Calculated properties

- cubic MgCr2Te4 in Fd-3m: r2SCAN meta-GGA mass density 5.40 g/cm3, ΔE vs. competing phases 11 meV per atom, atomisation energy per atom 3.16 eV atom⁻¹
- rhombohedral iron tetrafluoride (FeF4) in R-3: r2SCAN+U mass density 2.92 g/cm3, ΔE vs. competing phases 45 meV per atom
- monoclinic Ir4Si5 in P2_1/m: r2SCAN meta-GGA mass density 11.58 g/cm3, ΔE vs. competing phases -4 meV per atom, atomisation energy per atom 6.48 eV atom⁻¹, total DOS at the Fermi energy 0.14 per eV per atom
- tetragonal LiTi4MnBi2 in I4/mcm: r2SCAN meta-GGA mass density 7.59 g/cm3, ΔE vs. competing phases 26 meV per atom, atomisation energy per atom 3.81 eV atom⁻¹, total DOS at the Fermi energy 0.52 per eV per atom
- rhombohedral Li3La3Sb4 in R-3m: r2SCAN meta-GGA mass density 5.47 g/cm3, ΔE vs. competing phases 0 meV per atom, atomisation energy per atom 3.91 eV atom⁻¹
- delafossite YCuO2 in R-3m: DFT (PBEsol) mass density 5.09 g/cm3
- SrNi3B2 in P6/mmm: r2SCAN meta-GGA mass density 6.83 g/cm3, atomisation energy per atom 4.88 eV atom⁻¹, total DOS at the Fermi energy 0.60 per eV per atom
- hexagonal HfReP in P-62m: r2SCAN meta-GGA mass density 14.40 g/cm3, ΔE vs. competing phases 49 meV per atom, atomisation energy per atom 6.67 eV atom⁻¹, total DOS at the Fermi energy 0.49 per eV per atom
- monoclinic B2CN2 in Pm: r2SCAN+rVV10 mass density 2.32 g/cm3, ΔE vs. competing phases 66 meV per atom, atomisation energy per atom 7.04 eV atom⁻¹
- SmSCl in Pmmn: DFT (PBE) mass density 3.77 g/cm3, ΔE vs. competing phases 22 meV per atom
- spinel MgIn2O4 in Fd-3m: DFT (PBEsol) mass density 5.89 g/cm3
- cubic double perovskite Sr2ScTaO6: r2SCAN meta-GGA mass density 6.23 g/cm3, ΔE vs. competing phases 20 meV per atom, atomisation energy per atom 6.74 eV atom⁻¹
- NaNi3O6 in Cm: r2SCAN+U mass density 4.26 g/cm3, ΔE vs. competing phases 37 meV per atom
- Mn6Sn2B in P-3m1: r2SCAN meta-GGA mass density 7.09 g/cm3, ΔE vs. competing phases 79 meV per atom, atomisation energy per atom 3.63 eV atom⁻¹, total DOS at the Fermi energy 0.50 per eV per atom
- hexagonal Mn5P2Se2 in P6_3mc: r2SCAN+rVV10 mass density 5.18 g/cm3, ΔE vs. competing phases 45 meV per atom, atomisation energy per atom 4.01 eV atom⁻¹
- rhombohedral Ta3VC3 in R3m: r2SCAN+rVV10 mass density 12.84 g/cm3, ΔE vs. competing phases 37 meV per atom, atomisation energy per atom 8.27 eV atom⁻¹, total DOS at the Fermi energy 0.28 per eV per atom
- orthorhombic barium monoferrite (BaFe2O4) in Ima2: r2SCAN+U mass density 4.73 g/cm3; vs experiment: BaFe2O4 (hexagonal, P63/mmc): density 4.78 g/cm³ (298 K, X-ray)
- hexagonal BaZnSi in P-6m2: r2SCAN meta-GGA mass density 4.78 g/cm3, atomisation energy per atom 3.19 eV atom⁻¹, total DOS at the Fermi energy 0.26 per eV per atom
- orthorhombic TaRe2B in Cmcm: DFT (PBE) mass density 17.68 g/cm3, ΔE vs. competing phases 22 meV per atom, atomisation energy per atom 7.93 eV atom⁻¹, total DOS at the Fermi energy 0.30 per eV per atom
- Mn4Fe2BeSi2 in Amm2: DFT (PBE) mass density 6.54 g/cm3, ΔE vs. competing phases 138 meV per atom, atomisation energy per atom 4.46 eV atom⁻¹, total DOS at the Fermi energy 0.77 per eV per atom
- tetragonal ThOI in P4/nmm: r2SCAN+rVV10 mass density 8.42 g/cm3, ΔE vs. competing phases 157 meV per atom, atomisation energy per atom 6.13 eV atom⁻¹, total DOS at the Fermi energy 0.42 per eV per atom
- CeNi3Te6 in R-3: r2SCAN meta-GGA mass density 6.52 g/cm3, ΔE vs. competing phases 164 meV per atom, atomisation energy per atom 3.61 eV atom⁻¹, total DOS at the Fermi energy 0.69 per eV per atom
- cubic phosphorus (P) in I-43d: DFT (PBE) mass density 3.03 g/cm3, ΔE vs. competing phases 484 meV per atom, atomisation energy per atom 3.03 eV atom⁻¹, total DOS at the Fermi energy 0.60 per eV per atom; vs experiment: P (phase not stated): density 1.82 g/cm³ (300 K), cohesive energy 332 kJ/mol
- rock-salt AgF in Fm-3m: r2SCAN meta-GGA mass density 7.07 g/cm3, ΔE vs. competing phases 9 meV per atom, atomisation energy per atom 3.01 eV atom⁻¹; vs experiment: density 7.076 g/cm³ (rock salt (B1)), cohesive energy 571 kJ/mol (heats of formation)